a-InGaZnO4 (cooling rate 3 K/ps), O atom (bonded to 2 Ga and 1 Zn at 1.83 to 1.97 Å), no defects, quench #3 by r²SCAN with semicore states (remark: such values missed their lab check; a learned potential made the glass) -> quadrupole coupling C_Q of ¹⁷O 5.92 MHz